Calculated properties

ScNi in Pm-3m was studied in DFT (PBEsol), where its total EPC strength λ equals 0.263 and its electron mean free path λ (300 K) equals 8.850 nm.

Within DFT (r2SCAN), RuRhAl<sub>2</sub> in Fm-3m (at the lattice parameters of RuNiAl<sub>2</sub>) is found to have a total EPC strength λ of 0.107 and an electron mean free path λ (300 K) of 47.88 nm.

Within DFT (r2SCAN), Nb4CN3 in Pm is found to have a total EPC strength λ of 1.014 and an electron mean free path λ (300 K) of 2.142 nm.

Within DFT (PBEsol), L12 TaIr<sub>3</sub> in Pm-3m is found to have a total EPC strength λ of 0.201 and an electron mean free path λ (300 K) of 19.43 nm.

W<sub>4</sub>GeSi<sub>7</sub> in Pmm2 was studied in DFT (r2SCAN), where its total EPC strength λ equals 0.087 and its electron mean free path λ (300 K) equals 45.22 nm.

Cu ([001], [110] shear strain component = +5.4%) was studied in DFT (PBEsol), where its total EPC strength λ equals 0.122 and its electron mean free path λ (300 K) equals 40.46 nm. As measured, unstrained Cu (Fm-3m) has an electron–phonon coupling constant of 0.13 (tunnelling).

La<sub>2</sub>AuSi<sub>3</sub> in P-6m2 was studied in DFT (PBEsol) (remark: doubtful), where its total EPC strength λ equals 0.691.

TaZrWSi<sub>6</sub> in Fmm2 was studied in DFT (r2SCAN), where its total EPC strength λ equals 0.347 and its electron mean free path λ (300 K) equals 9.532 nm.

Nb2Mo2CN3 in P2/m was studied in DFT (r2SCAN), where its total EPC strength λ equals 0.226 and its electron mean free path λ (300 K) equals 11.06 nm.

Within DFT (r2SCAN), Pd<sub>2</sub>InAl in Fm-3m is found to have a total EPC strength λ of 0.554 and an electron mean free path λ (300 K) of 11.44 nm.

Cu<sub>2</sub>Au in Immm (at the lattice parameters of Pd<sub>2</sub>Au) was studied in DFT (r2SCAN), where its total EPC strength λ equals 0.348 and its electron mean free path λ (300 K) equals 14.72 nm.

BaInGa<sub>2</sub>Ge in Imm2 was studied in DFT (r2SCAN), where its total EPC strength λ equals 0.440 and its electron mean free path λ (300 K) equals 8.617 nm.

Within DFT (r2SCAN), ZnPtSb in F-43m is found to have a total EPC strength λ of 0.496 and an electron mean free path λ (300 K) of 9.892 nm.

Within DFT (PBEsol), CaZn in Pm-3m is found to have a total EPC strength λ of 0.402 and an electron mean free path λ (300 K) of 7.346 nm.

V<sub>6</sub>PtCd in Pm-3 (at the lattice parameters of V<sub>6</sub>PtIn) was studied in DFT (PBEsol) (remark: doubtful), where its total EPC strength λ equals 0.764 and its electron mean free path λ (300 K) equals 1.292 nm.

Ba<sub>2</sub>GaSi in Amm2 was studied in DFT (r2SCAN) (remark: doubtful), where its total EPC strength λ equals 1.124 and its electron mean free path λ (300 K) equals 1.811 nm.